Calculated properties

r2SCAN+rVV10 gives Al2GeTe (space group I-42d) (anion: Te) a hydrolysis energy (forming H₂Te) of -1.22 eV per H₂O.

AMSET without the carriers' screening of phonons (r2SCAN's bands fitted to HSE06's, with spin-orbit coupling) gives Be5Te3Se2 (space group C2) (temperature: 600, bands: hse06, carriers: holes, doping: 19) a hole mobility at 600 K (AMSET) of 65 cm²/(V s), a second-best-axis μ_p at 600 K computed with AMSET of 63 cm²/(V s), a POP share of the total hole scattering rate at 600 K (pure crystal) of 88 %, an intrinsic hole–polar-phonon scattering rate at 600 K of 41.6 per ps, an AMSET-calculated mobility at 600 K for a hole concentration of 10¹⁹ cm⁻³ of 38 cm²/(V s) and a p-type conductivity at p = 10¹⁹ cm⁻³ and 600 K (AMSET) of 60 S/cm.